{"formula": "Bi4Ru2O11", "sg": "P-1", "xc": "r²SCAN", "highest phonon frequency ω_max [cm^-1]": 775, "⟨ωph⟩ [cm^-1]": 301, "Debye temperature from the first moment of the phonon density of states [K]": 577, "max. phononic bandgap width [cm^-1]": 25, "ZPE [meV atom⁻¹]": 55.9, "constant-volume specific heat capacity at 298 K [kJ/(kg K)]": 0.285}
{"formula": "Ni(H2PO4)2·2H2O", "sg": "P21/c", "xc": "r²SCAN+U+rVV10 and HSE06", "wavenumber of the highest-lying longitudinal polar phonon [cm^-1]": 3410}